DFT results

compound, system, functional, off-center displacement of Ta [Å]
β-SiC, "Ta atom occupying a Si lattice site, charge state +1", r2SCAN, 0.00